uncovered (0001) face of ruthenium, S atom (in CH3O2S; bonded to 2 O and C, and to Ru of the surface) of reacted MeSO3H (split into CH3O2S (on Ru) and OH (on Ru)), coverage 0.99 per nm² | RPBE ΔSCF on r2SCAN+rVV10 geometries (remark: its lab check passed, but had no case like this; other products may be lower) | S 2p3/2 core-level binding energy relative to E$_{F}$ (calibrated against one experimental peak) 166.14 eV
Ir(111)-(2×2) with 0.25 ML of O in fcc sites, S atom (in F2S; bonded to 2 F, and to O and Ir of the surface) of reacted SF4 (split into F2OS (with O from the slab, on Ir) and 2 × F (on Ir)), coverage 0.98 per nm² | PBEsol ΔSCF on r2SCAN+rVV10 geometries (remark: its lab check passed, but had no case like this; other products may be lower) | S 2p3/2 core-level binding energy relative to E$_{F}$ (calibrated against one experimental peak) 167.23 eV
amorphous HfO$_{2}$ surface with OH at an areal density of 6.7 nm⁻², S atom (in ClOS; bonded to O and Cl, and to O of the surface; accepting an H bond from O) of reacted SOCl2 (split into ClO2S (with O from the slab, on Hf) and Cl (on Hf)), coverage 0.84 per nm² | PBEsol ΔSCF on r2SCAN+rVV10 geometries (remark: its lab check passed, but had no case like this; one small patch, and a learned potential made the glass; other products may be lower; less sure, as electrons probably drifted into a level that the hole pulls down) | BE(S 2p3/2) relative to E$_{vac}$ of the surface prior to adsorption (single-line experimental calibration) 171.16 eV
bare Cu(111), S atom (in OS; bonded to O, and to 2 Cu of the surface) of reacted SOCl2 (split into OS (on Cu) and 2 × Cl (on Cu)), coverage 1.14 per nm² | PBEsol ΔSCF on r2SCAN+rVV10 geometries (remark: other products may be lower) | S 2p3/2 core-level binding energy relative to E$_{F}$ (calibrated against one experimental peak) 162.39 eV
hydroxylated monoclinic ZrO2(-111), with 4.5 bridging OH per nm², S atom (in CH3O3S; bonded to 3 O and C) of reacted MeSO3H (split into CH3O3S (on Zr) and H (on O)), coverage 0.75 per nm² | r2SCAN ΔSCF on r2SCAN+rVV10 geometries (remark: its lab check passed, but had no case like this; other products may be lower) | BE(S 2p3/2) relative to E$_{vac}$ of the surface prior to adsorption (single-line experimental calibration) 173.59 eV
surface of dried amorphous SiO$_{2}$, with exposed Si atoms under strain and 1.4 free OH per square nanometre, S atom (bonded to H and C, and to Si of the surface) of intact adsorbed HexSH, coverage 0.69 per nm² | PBEsol ΔSCF on r2SCAN+rVV10 geometries (remark: its lab check passed, but had no case like this; one small patch, and a learned potential made the glass; the surface is metastable, as it has a lower form) | BE(S 2p3/2) relative to E$_{vac}$ of the surface prior to adsorption (single-line experimental calibration) 170.70 eV
Mo(110)-(2×1) with 0.5 ML of O in threefold hollow sites, S atom (bonded to H and C, and to Mo of the surface) of intact adsorbed PhSH, coverage 0.89 per nm² | RPBE ΔSCF on r2SCAN+rVV10 geometries (remark: its lab check passed, but had no case like this) | S 2p3/2 core-level binding energy relative to E$_{F}$ (calibrated against one experimental peak) 163.90 eV
uncovered (110) face of tungsten, S atom (bonded to H and C, and to 2 W of the surface) of intact adsorbed PhSH, coverage 0.88 per nm² | PBEsol ΔSCF on r2SCAN+rVV10 geometries (remark: its lab check passed, but had no case like this; at best metastable, as a reacted form is lower) | S 2p3/2 core-level binding energy relative to E$_{F}$ (calibrated against one experimental peak) 164.20 eV
CoSi$_{2}$(111) (bare, Si-Co-Si termination), S atom (bonded to C, and to Si of the surface) of intact adsorbed COS, coverage 0.91 per nm² | PBEsol ΔSCF on r2SCAN+rVV10 geometries (remark: its lab check passed, but had no case like this; at best metastable, as a reacted form is lower) | S 2p3/2 core-level binding energy relative to E$_{F}$ (calibrated against one experimental peak) 161.98 eV
uncovered (111) face of rhodium, S atom (bonded to H and C, and to 2 Rh of the surface) of intact adsorbed BuSH, coverage 1.01 per nm² | PBEsol ΔSCF on r2SCAN+rVV10 geometries (remark: its lab check passed, but had no case like this; at best metastable, as a reacted form is lower) | S 2p3/2 core-level binding energy relative to E$_{F}$ (calibrated against one experimental peak) 163.96 eV
amorphous Al$_{2}$O$_{3}$ surface with OH at an areal density of 7.2 nm⁻², S atom (bonded to O and Al of the surface; accepting an H bond from O) of reacted atomic S (turned into HOS (with OH from the slab, on Al)), coverage 0.90 per nm² | PBEsol ΔSCF on r2SCAN+rVV10 geometries (remark: its lab check passed, but had no case like this; one small patch, and a learned potential made the glass; the surface is metastable, as it has a lower form; other products may be lower; less sure, as electrons probably drifted into a level that the hole pulls down) | BE(S 2p3/2) relative to E$_{vac}$ of the surface prior to adsorption (single-line experimental calibration) 168.40 eV